Computed values

Formula, Case, Method, Result
gaseous Sc(SiH3)3⁺, "doublet, rearranged, cation of: tris(silyl)scandium", ωB97X-D3(BJ), Sc partial atomic charge (Hirshfeld) 0.70 e; Sc Hirshfeld spin population 0.83
gaseous ScCl3(NHMe2), name: trichloro(dimethylamine)scandium, ωB97X-D3(BJ), Sc partial atomic charge (Hirshfeld) 0.48 e; Hirshfeld charge per Cl atom -0.27 e; Hirshfeld charge on the dimethylamine ligand 0.34 e
gaseous ScF3⁻, "doublet, anion of: scandium trifluoride", ωB97X-D3(BJ), Sc partial atomic charge (Hirshfeld) 0.19 e; Hirshfeld charge per F atom -0.40 e; Sc Hirshfeld spin population 0.97; Hirshfeld N_α − N_β for each F atom 0.01
gaseous Sc(NCO)3⁻, "doublet, anion of: tris(isocyanato)scandium", ωB97X-D3(BJ), Sc partial atomic charge (Hirshfeld) 0.52 e; Hirshfeld charge on each isocyanato ligand -0.51 e; Sc Hirshfeld spin population 0.92; Hirshfeld spin population on each isocyanato ligand 0.03